DFT results

Si impurity in a Σ3 [1-10](112) symmetric tilt boundary of FCC Al, boundary loaded with 1.28 solute atoms per nm² | DFT-PBEsol (remark: the same calculation in r2SCAN missed its lab check) | segregation energy at the most stable site, relative to the most stable site in bulk Al (negative = bound): -0.18 eV